Calculated properties

At the DFT-r2SCAN level, rhombohedral MoAsF in R3m, #160 (remark: doubtful: it includes the strain energy of another functional's geometry) shows a heat of formation of -1.0 eV per atom.
According to DFT (LDA), orthorhombic cesium platinum sulfide Cs2Pt3S4 in Fmmm, #69 (remark: doubtful: it includes the strain energy of another functional's geometry) has a heat of formation of -0.9 eV per atom.
At the r²SCAN+D3(BJ) level, rhombohedral CdPSe3 in R-3, #148 shows a heat of formation of -0.4 eV per atom.
According to MACE-MPA-0 (machine-learned potential), MgZnAl4O8 in F-43m has a heat of formation of -3.0 eV per atom.
At the PET-OMat-S (machine-learned potential) level, rhombohedral cadmium mercury telluride Cd2Hg5Te7 in R3m, #160 shows a heat of formation of -0.2 eV per atom.
At the DFT-r2SCAN level, TaNbGeSe in P1 (remark: doubtful: it includes the strain energy of another functional's geometry) shows a heat of formation of -0.5 eV per atom.
At the MACE-MPA-0+D3(BJ) (machine-learned potential) level, tetragonal Pb4Hf2TiSnO12 in I4mm, #107 shows a heat of formation of -2.4 eV per atom.
At the vdW-DF-cx level, tetragonal vanadium cobalt boride VCoB2 in I-4m2, #119 (remark: doubtful: it includes the strain energy of another functional's geometry) shows a heat of formation of -0.6 eV per atom.